Calculated properties

* mono-H-terminated Si(100)-(2×1) (one H bonded to each dimer atom), etch step (*Si)2(*SiH)SiF + H2O(g) → (*Si)2SiF(OH) + *SiH2 (H2O breaking the Si-Si dimer bond), surface area of 1.18 nm² per cell: RPBE//r2SCAN+rVV10 (remark: not checked against measurements) E_ads of the reactant prior to reaction (more negative = stronger binding) 0.04 eV, energy change from the separated reactants to the product -0.46 eV
* Cl-terminated Ge(111) with one Cl per top-layer Ge atom, etch step (*Ge)3GeCl + Cl(g) → (*Ge)2GeCl2 + *Ge• (Cl• breaking the Ge-Ge back bond), surface area of 1.25 nm² per cell: RPBE//r2SCAN+rVV10 (remark: not checked against measurements; without the halogen atom's spin-orbit coupling) E_ads of the reactant prior to reaction (more negative = stronger binding) -0.11 eV
* hydroxylated (101) surface of α-cristobalite SiO2, 4.9 OH nm⁻², all single silanols, reaction O-SiCl3* + H → O-SiCl2* + HCl (ligand's removal by a hydrogen atom; following O-H* + SiCl4 → O-SiCl3* + HCl; the grafted Si is bonded to one O of the surface), A = 1.63 nm² per surface cell: RPBE//r2SCAN+rVV10 (remark: not checked against measurements) adsorption energy before reaction, E(adsorbed) − E(separated) 0.07 eV, reaction energy from separated reactants to separated products -0.07 eV, energy of reaction from isolated reactants to adsorbed products, before any product desorbs 0.02 eV, E_des (product) -0.09 eV
* Si(001)-(2×1) with all other surface sites capped by H, reaction AsH3(g) → AsH2* + H* (dissociative adsorption; AsH2 goes to the Si atom and H to the Ge atom) at the two atoms of one dimer (bare Si and bare Ge), A = 2.36 nm² per surface cell: ωB97M-V//r2SCAN+rVV10 with a CCSD(T) cluster correction (remark: not checked against measurements) adsorption energy before reaction, E(adsorbed) − E(separated) -0.88 eV, energy change on going from the separated reactants to the product -2.32 eV